compound & symmetry & system & method & result & measured \\
\hline
KLaZr2O6 & P4/mmm & - & DFT (PBEsol) & lattice constant a 4.093 angstrom; cell parameter along the c axis 8.306 angstrom; calculated density 5.446 g/cm3; mean nearest-neighbour distance 2.217 angstrom; shortest center-to-vertex distance in the Zr coordination polyhedron 2.063 angstrom; d_max from Zr to its first coordination shell 2.090 angstrom & - \\
ScAl3O6 & P-3m1 & 12 GPa & DFT (PBE) & lattice constant a 3.085 angstrom; cell parameter along the c axis 11.47 angstrom; calculated density 3.896 g/cm3; mean nearest-neighbour distance 1.874 angstrom; shortest center-to-vertex distance in the Al coordination polyhedron 1.781 angstrom; d_max from Al to its first coordination shell 1.997 angstrom & - \\
Eu2Ni5Cu5 & Pmmm & - & PBE+U & lattice constant a 3.990 angstrom; b 5.075 angstrom; cell parameter along the c axis 8.842 angstrom & - \\
BiAlO3 & R3m & 7.5 GPa & DFT (PBEsol) & lattice constant a 5.276 angstrom; cell parameter along the c axis 6.567 angstrom; calculated density 8.934 g/cm3; mean nearest-neighbour distance 1.933 angstrom; shortest center-to-vertex distance in the Bi coordination polyhedron 2.298 angstrom; d_max from Bi to its first coordination shell 2.298 angstrom & BiAlO3 (perovskite, R3c) at ambient pressure: density = 8.201 g/cm³ (from unit-cell volume) \\
TaMo2CN2 & Cm & ε_biax = -1.6% in the (100) plane & DFT (PBEsol) & lattice constant a 7.647 angstrom; b 2.852 angstrom; cell parameter along the c axis 5.647 angstrom; calculated density 11.39 g/cm3; mean nearest-neighbour distance 2.141 angstrom; shortest center-to-vertex distance in the C coordination polyhedron 2.151 angstrom & - \\
tungsten diselenide (WSe2) & - & 2D sheet & DFT (PBEsol) & lattice constant a 3.270 angstrom; mean nearest-neighbour distance 2.524 angstrom; vertical distance between the top and bottom atoms 3.349 angstrom & - \\
Sr2TiRuO6 & I4/m & - & DFT (PBE) & lattice constant a 5.573 angstrom; cell parameter along the c axis 7.921 angstrom; calculated density 5.673 g/cm3; mean nearest-neighbour distance 2.111 angstrom; shortest center-to-vertex distance in the O coordination polyhedron 1.967 angstrom; d_max from O to its first coordination shell 1.991 angstrom & - \\
CdI2-type titanium ditelluride & - & ε_biax = +1% in the (0001) plane & PBE+D3(BJ) & lattice constant a 3.736 angstrom; cell parameter along the c axis 6.338 angstrom; calculated density 6.570 g/cm3; mean nearest-neighbour distance 2.755 angstrom; shortest center-to-vertex distance in the Te coordination polyhedron 2.755 angstrom; d_max from Te to its first coordination shell 2.755 angstrom & unstrained TiTe2 (P-3m1): density = 6.24 g/cm³; unstrained TiTe2 (hexagonal, P-3m1): a = 3.77, c = 6.49 Å \\
Y3CdAlS7 & P63 & -0.75% biaxial strain in the (0001) plane & DFT (PBEsol) & lattice constant a 9.498 angstrom; cell parameter along the c axis 6.226 angstrom; calculated density 4.305 g/cm3; mean nearest-neighbour distance 2.483 angstrom; shortest center-to-vertex distance in the Al coordination polyhedron 2.252 angstrom; d_max from Al to its first coordination shell 2.256 angstrom & - \\
TiSiC2 & R3m & uniaxially strained by +2% along [0001] & DFT (PBE) & lattice constant a 3.179 angstrom; cell parameter along the c axis 16.43 angstrom; calculated density 3.462 g/cm3; mean nearest-neighbour distance 1.951 angstrom; shortest center-to-vertex distance in the Si coordination polyhedron 1.930 angstrom; d_max from Si to its first coordination shell 1.934 angstrom & - \\
HfMo2TiO8 & P2/m & +1% uniaxial strain along [001] & r2SCAN meta-GGA & lattice constant a 4.649 angstrom; b 3.140 angstrom; cell parameter along the c axis 9.448 angstrom; calculated density 6.576 g/cm3; mean nearest-neighbour distance 2.004 angstrom; shortest center-to-vertex distance in the O coordination polyhedron 1.977 angstrom & - \\
InGaAlN3 & P3m1 & +1.2% uniaxial strain along [0001] & DFT (PBEsol) & lattice constant a 3.250 angstrom; cell parameter along the c axis 8.179 angstrom; calculated density 5.627 g/cm3; mean nearest-neighbour distance 1.958 angstrom; shortest center-to-vertex distance in the Ga coordination polyhedron 1.964 angstrom; d_max from Ga to its first coordination shell 1.987 angstrom & - \\